DFT results

ReZn<sub>5</sub>Al (#71), (011) surface plane by RPBE → RPBE adsorption energy of Cl -1.53 eV, OH adsorption energy using the revised PBE functional of Hammer, Hansen and Nørskov -0.60 eV, ΔE_Cl* − ΔE_OH* from RPBE -0.93 eV